First-principles data

Within r2SCAN+rVV10, cation-codoped polar orthorhombic Hf0.5Zr0.5O2 containing Ba (3.12% of cation sites) and W (3.12% of cation sites) (zero stress, one Hf15Zr15BaWO64 special quasirandom structure (SQS)) is found to have an effective coordination number (ECN) of Ba of 6.9, an average length of bonds to Ba of 2.488 Å, an effective coordination number (ECN) of Hf of 6.6, an average length of bonds to Hf of 2.132 Å, an effective coordination number (ECN) of Zr of 6.6 and an average length of bonds to Zr of 2.142 Å.
A substitutional gold impurity (Au_{C}) in carbon (Fd-3m, cubic) (total magnetic moment 2 μB for q = -1 and 1 μB for q = -2) was studied in HISS (remark: this method missed its lab check), where its (-1/-2) defect level above the top of the valence band equals 5.06 eV and its (-1/-2) defect level below the bottom of the conduction band equals 0.96 eV.
Within RPBE on rescaled r2SCAN geometries, boron diffusing interstitially in niobium trialuminide (I4/mmm, tetragonal) (remark: not checked against measurements) is found to have an energy barrier to diffusion parallel to the (001) plane uncorrected for zero-point vibrations of 2.17 eV and an Em in the (001) plane (incl. r2SCAN ZPE) of 2.11 eV.
polar orthorhombic (Pca21) HfO2 with Y on 6.25% of the cation sites and compensating vacancies on 1.56% of the O sites (on a (001) polar-phase template at +3% epitaxial strain, in its own energetically favored orientation, one Hf30Y2O63 quasirandom configuration) was studied in LDA (remark: not checked against measurements), where its energy difference from the polar Pca2_1 film, E − E_film(Pca2_1) equals -25.1 meV per formula unit.
SiMe3Cl adsorbed on GaAs(110), with one OH on each top Ga and one H on each top As (coverage 0.74 × 10¹⁴ cm⁻², molecular state) was studied in ωB97M-V//r2SCAN+rVV10 (remark: not checked against measurements; the surface is metastable, as it has a lower form; at best metastable, as a reacted form is lower in r2SCAN+rVV10), where its adsorbate binding energy Eb (more negative = stronger binding) equals -0.54 eV.
Within transition-state theory on r2SCAN+rVV10, the reaction Si-C + H2S → Si-SH + H-C of one molecule with one Si-C bond in silicon oxycarbide (amorphous, 9 at% C, 0 at% H, model formula Si42C10O64) (at a representative 1.88 Å Si–C bond, with the attacked Si coordinated by 2 O and 2 C, and the leaving C by 4 Si at 87°, 109° and 139° to that bond) (remark: not checked against measurements; the glass is a bond-switching model; no tunnelling or back reaction) is found to have a log10 of the pre-exponential factor in s⁻¹ at 25 °C, including the zero-point contribution of 12.1, a common logarithm of the rate constant in s⁻¹ at T = 400 °C, given a molecule neighboring the bond of -5.8, a common logarithm of the rate per bond in s⁻¹ at sorption equilibrium with 1 bar of gas at 400 °C of -9.1, a log10 of the pre-exponential factor in s⁻¹ at 400 °C, including the zero-point contribution of 11.4, a common logarithm of the rate constant in s⁻¹ at T = 900 °C, given a molecule neighboring the bond of 1.3 and a common logarithm of the rate per bond in s⁻¹ at sorption equilibrium with 1 bar of gas at 900 °C of -3.0.
an O vacancy with added F near the interface of nitrided SiO2 on the polar faces of 4H-SiC (0.9 Å into the amorphous SiO2 from interface 1, the Si face, (0001), of 4H-SiC against nitrided SiO2) was studied in TASK (remark: one site in one model; shallow levels aren't counted), where its favored charge state with the Fermi energy at the 4H-SiC VBM equals 1 e and its stable charge state at the CBM of 4H-SiC equals -1 e.
The reaction Sc(CF3COO)* + CF3COOH(g) → Sc(CF3COO)2* + H* (on O) at a top Sc atom (originally bonded to 5 O) on bare bixbyite Sc2O3(111) (1.67 nm² cell) was studied in r2SCAN+rVV10 (remark: not checked against measurements; a state may be metastable), where its energy change on ligand uptake equals -1.61 eV.